Calculated properties

At the PBEsol level, Rb₂Al₂Se₃S in P1, #1 (at 3 gigapascals) shows a theoretical direct band gap of 3.005 eV.